Task: estimate the scalar-relativistic r2SCAN result for an isolated O⁰–In⁰ atom pair (lowest electronic state found).
Answer: highest occupied orbital energy (1.1 Å apart) -2.93 eV, highest occupied orbital energy (1.2 Å apart) -4.03 eV, highest occupied orbital energy (1.3 Å apart) -4.92 eV, highest occupied orbital energy (1.4 Å apart) -5.55 eV, highest occupied orbital energy (1.5 Å apart) -6.00 eV and highest occupied orbital energy (1.6 Å apart) -6.32 eV

Q: What does scalar-relativistic r2SCAN give for an isolated B⁰–Co⁰ atom pair (lowest electronic state found)?
A: The highest occupied orbital energy (0.35 Å apart) is -3.77 eV, the highest occupied orbital energy (0.4 Å apart) is -3.47 eV, the highest occupied orbital energy (0.45 Å apart) is -3.45 eV, the highest occupied orbital energy (0.5 Å apart) is -3.43 eV, the highest occupied orbital energy (0.6 Å apart) is -3.38 eV and the highest occupied orbital energy (0.7 Å apart) is -3.89 eV.

Q: What does scalar-relativistic r2SCAN give for an isolated Mo⁰–Sb⁰ atom pair (lowest electronic state found)?
A: The highest occupied orbital energy (2.4 Å apart) is -5.29 eV.

Q: What does scalar-relativistic r2SCAN give for an isolated Fe⁰–Se⁰ atom pair (lowest electronic state found)?
A: The highest occupied orbital energy (2 Å apart) is -4.99 eV.